crystal & system & theory & remark & result \\
\hline
reaction Ru(C6H6)(chd)* → Ru(chd)* + C6H6* on Ru(10-15) precovered with 5.9 O per nm² & 1.69 nm² cell, chd: 1,3-cyclohexadiene & harmonic transition-state theory on rev-vdW-DF2 & this method missed its lab check on clean surfaces' barriers; the layer rearranges into a higher form than its reference, and a lower one may exist; an adsorbate's ring lies on the surface, and has nearly left its metal; the search may have missed a lower arrangement of the layer; may be too fast, as any rise to the separated fragments isn't counted & base-10 logarithm of the forward reaction rate constant in s⁻¹ at 200 °C 9.7; base-10 logarithm of the forward reaction rate constant in s⁻¹ at 300 °C 10.3; base-10 logarithm of the forward reaction rate constant in s⁻¹ at 400 °C 10.7 \\
CH3OH(ad) → CH3O(ad) + H(ad) on EtCp/Mo(110) (EtCp precoverage 2.3 × 10¹⁴ cm⁻²) & surface cell area 1.75 nm² & harmonic transition-state theory on RPBE//rev-vdW-DF2 & the reactant is unbound in this method, so this means little & base-10 logarithm of the forward reaction rate constant in s⁻¹ at 200 °C 5.5; base-10 logarithm of the forward reaction rate constant in s⁻¹ at 300 °C 6.6; base-10 logarithm of the forward reaction rate constant in s⁻¹ at 400 °C 7.4 \\
decomposition of *RhH(PF3)4 to *RhH(PF3)3 and *PF3 on NH-modified Rh(111) (NH coverage 5.7 nm⁻²) & surface cell area 1.57 nm² & harmonic transition-state theory on rev-vdW-DF2 & this method missed its lab check on clean surfaces' barriers; an adsorbed state may be short-lived; may be too fast, as any rise to the separated fragments isn't counted & base-10 logarithm of the forward reaction rate constant in s⁻¹ at 200 °C 11.0; base-10 logarithm of the forward reaction rate constant in s⁻¹ at 300 °C 11.3; base-10 logarithm of the forward reaction rate constant in s⁻¹ at 400 °C 11.5 \\
CH2C(O)O* → CHC(O)O* + H* on Ir(100) & - & harmonic transition-state theory on r2SCAN+rVV10//rev-vdW-DF2 & the same calculation in rev-vdW-DF2 missed its lab check on barriers & base-10 logarithm of the forward reaction rate constant in s⁻¹ at 200 °C 8.7; base-10 logarithm of the forward reaction rate constant in s⁻¹ at 300 °C 9.6; base-10 logarithm of the forward reaction rate constant in s⁻¹ at 400 °C 10.2; log10(k_rev/s⁻¹) at 300 °C, per site at unit coverages 5.9 \\